Calculated properties

compound, system, theory, remark, "vibrational frequency ν_min of C (lowest of 3 modes, fixed host) [cm^-1]", intermediate of the three vibrational eigenfrequencies of the C atom in a static host [cm^-1], highest of the three normal-mode frequencies of carbon in a rigid host [cm^-1]
additional C atom in a-W64B20N16, "in one cell, at the highest saddle of the easiest endless path, with nearby atoms B 1.68, W 2.02, W 2.08, W 2.22, W 2.35 Å away", r2SCAN, "a learned potential made the glass; no mode is imaginary here, as the unstable one also moves the host", 103, 464, 764
an extra C atom in amorphous Mo2C, "in one cell, at the highest saddle of the easiest endless path, with nearby atoms C 1.41, Mo 2.02, Mo 2.11, Mo 2.22, Mo 2.32, Mo 2.46 Å away", r2SCAN, "a learned potential made the glass; no mode is imaginary here, as the unstable one also moves the host", 361, 573, 986
additional C atom in a-Ta50C25N25, "single model cell, deepest site, distances to Ta of 2.21, 2.22, 2.30, 2.30, 2.31, 2.35 Å", r2SCAN, a learned potential made the glass, 503, 578, 611